Within one-shot HSE06 on r²SCAN+rVV10 orbitals and geometries, a Pca2_1 HfO2 (101) slab in vacuum (10 cation layers) (polar axis ∥ c, adsorbate-free) (remark: not checked against measurements) is found to have an E_rel of the parent crystal (reference: bulk monoclinic P21/c) of 71.9 meV per cation.
gaseous CHClI2⁻ (doublet, in loosely held pieces, anion of: chlorodiiodomethane) was studied in ωB97X-D3(BJ), where its zero-point energy equals 0.415 eV, its harmonic frequency of the softest vibrational mode equals 17 cm^-1 and its highest harmonic frequency equals 3062 cm^-1.